HgCd₂S₂Te (space group I4̄m2), (100) facet, 10.8 Å film by DFT (LDA) → electron affinity 4.86 eV
GaHg₂CsTe₄ (space group I222), (001) facet, 9.4 Å film by DFT-HSE06 → electron affinity 3.37 eV